Simulation summary

wurtzite GaN co-doped with Be (12.5% of cation sites) and Hf (12.5% of cation sites), no applied stress, one SQS realization with cell contents Ga36Be6Hf6N48 by DFT-HSE06 (remark: not checked against measurements) → static permittivity perpendicular to c (at fixed strain) 10.35, static permittivity along c (at fixed strain) 13.53
wurtzite AlN co-doped with Mg (8.33% of cation sites) and Ti (8.33% of cation sites), (0001) thin film under -2% biaxial strain, one quasirandom Al40Mg4Ti4N48 supercell by r²SCAN+rVV10 (remark: not checked against measurements) → static permittivity perpendicular to c (at fixed strain) 8.27, static permittivity along c (at fixed strain) 10.30